Calculated properties

Formula; Symmetry; Method; Result
triclinic Ca2(Se2O5)(SeO3); #2; an optimally tuned hybrid with spin-orbit coupling; calculated VBM–CBM gap 6.0 eV
tetragonal La2BeO4; #139; r2SCAN meta-GGA; ΔEf -3.3 eV/atom